First-principles data

crystal & space group & system & method & result \\
\hline
tetragonal Nb$_{8}$Al & I4/mmm & keeping the Nb$_{8}$In lattice & r2SCAN & average nearest-neighbor distance ⟨d$_{NN}$⟩ 2.866 angstrom; mean Al-site bond distance (CN = 8) 2.873 angstrom \\
monoclinic ZrTi$_{6}$C$_{2}$N$_{5}$ & Cm & uniaxial ε_[010] = -3%, ε$_{⊥}$ = 0 & r2SCAN & average nearest-neighbor distance ⟨d$_{NN}$⟩ 2.089 angstrom; shortest bond length from Ti to its first coordination sphere 2.067 angstrom; distance from Ti to its farthest first-shell neighbor 2.270 angstrom \\
rhombohedral GaBSb$_{2}$ & R3m & keeping the InBSb$_{2}$ lattice & PBEsol & average nearest-neighbor distance ⟨d$_{NN}$⟩ 2.452 angstrom; mean Ga-site bond distance (CN = 4) 2.668 angstrom \\
trigonal WMo$_{2}$Se$_{4}$Te$_{2}$ & P3m1 & uniaxial ε_[11$\bar{2}$0] = +3.6%, ε$_{⊥}$ = 0 & HSE06+D3 & average nearest-neighbor distance ⟨d$_{NN}$⟩ 2.570 angstrom; shortest bond length from Te to its first coordination sphere 2.666 angstrom; distance from Te to its farthest first-shell neighbor 2.687 angstrom \\